monoclinic Mg2Ba3As4 (010) [C2/m], 4.5 Å film by DFT-r2SCAN -> electron affinity χ 1.89 eV
rhombohedral Sc2Te3 (11-20) [R-3], 3.5 Å film by HSEsol -> electron affinity χ 3.94 eV
monoclinic Zn3SeTe2 (010) [Cc], 6.3 Å film by DFT-r2SCAN -> electron affinity χ 3.52 eV
Li4SrAs2 [R-3m], (11-20) surface, 4.4 Å film by HISS -> electron affinity χ 2.06 eV